Computed values

| compound | space group | system | theory | remark | result |
|---|---|---|---|---|---|
| ZnTiSiO5 | Cc | silicon-site aluminum, 1 in 4 | r²SCAN | - | net magnetic moment of the simulation cell (spin only) 1 μB; largest local spin magnetic moment μ_spin 0.675 μB |
| Ca2CdAs2 | Cmc21 | neutral As vacancy (8-fold site), 30-atom cell | GGA-PBEsol | doubtful: the moment doesn't fit the electron count, so bands are partly filled on this k-mesh | net magnetic moment of the simulation cell (spin only) 0.824 μB; largest local spin magnetic moment μ_spin 0.067 μB |
| Co2Pt5Ni5 | C2/m | neutral nitrogen at an interstitial site, 36-atom cell | optB88-vdW | doubtful | net magnetic moment of the simulation cell (spin only) 23.27 μB |
| BaInCrF6 | P3m1 | neutral indium-on-barium antisite defect, 54-atom cell | r2SCAN+rVV10 | - | net magnetic moment of the simulation cell (spin only) 17 μB; largest local spin magnetic moment μ_spin 2.531 μB |
| Ba3Sc2WO9 | P-3m1 | neutral missing barium atom (site 1 of 2), 30-atom cell | WC | doubtful: the moment doesn't fit the electron count, so bands are partly filled on this k-mesh | net magnetic moment of the simulation cell (spin only) 1.323 μB; largest local spin magnetic moment μ_spin 0.366 μB |
| Mo2N3 | Cm | neutral C interstitial, 30-atom cell | r2SCAN+D3(BJ)-ATM | - | net magnetic moment of the simulation cell (spin only) 0.033 μB; largest local spin magnetic moment μ_spin 0.019 μB |
| ordered Mg0.375Zn0.625S0.625Se0.375 | Pm | zinc-site copper (site 4 of 5), 1 in 10 | r²SCAN | doubtful: the moment doesn't fit the electron count, so bands are partly filled on this k-mesh | net magnetic moment of the simulation cell (spin only) 0.778 μB; largest local spin magnetic moment μ_spin 0.282 μB |
| In2Al3P2As3 | C2 | neutral P interstitial, 30-atom cell | LDA | - | net magnetic moment of the simulation cell (spin only) 0.995 μB; largest local spin magnetic moment μ_spin 0.524 μB |
| Sr3SeTe2 | C2/m | selenium-site phosphorus, 1 in 5 | WC | - | net magnetic moment of the simulation cell (spin only) 1 μB; largest local spin magnetic moment μ_spin 0.530 μB |
| cinnabar-type CdTe | P3121 | cadmium-site nickel, 1 in 12 | optB88-vdW | doubtful: the moment doesn't fit the electron count, so bands are partly filled on this k-mesh | net magnetic moment of the simulation cell (spin only) 1.889 μB; largest local spin magnetic moment μ_spin 1.104 μB |
| double perovskite Sr2AlTaO6 | Fm-3m | tantalum-site iridium, 1 in 4 | GGA-PBEsol | - | net magnetic moment of the simulation cell (spin only) 1.999 μB; largest local spin magnetic moment μ_spin 1.037 μB |
| AlSb | - | aluminum-site niobium, 1 in 16 | TASK | - | net magnetic moment of the simulation cell (spin only) 1.996 μB; largest local spin magnetic moment μ_spin 1.672 μB |
| NaI3O8 | P-4 | P substituting for O (site 4 of 4), 3.12% P | GGA-PBEsol | - | net magnetic moment of the simulation cell (spin only) 1 μB; largest local spin magnetic moment μ_spin 0.509 μB |
| Mg2AgGaSe4 | I-42m | Pt substituting for Ag, 1 in 8 | GGA-PBEsol | - | net magnetic moment of the simulation cell (spin only) 1 μB; largest local spin magnetic moment μ_spin 0.421 μB |
| ordered In0.75Al0.25As0.5Sb0.5 | P1 | neutral missing antimony atom (next to 1 Al and 3 In), 32-atom cell | BLYP | doubtful | net magnetic moment of the simulation cell (spin only) 0.499 μB; largest local spin magnetic moment μ_spin 0.087 μB |
| GaAlAs2 | P3m1 | neutral As vacancy (site 5 of 6), 48-atom cell | r²SCAN | doubtful: the moment doesn't fit the electron count, so bands are partly filled on this k-mesh | net magnetic moment of the simulation cell (spin only) 0.778 μB; largest local spin magnetic moment μ_spin 0.066 μB |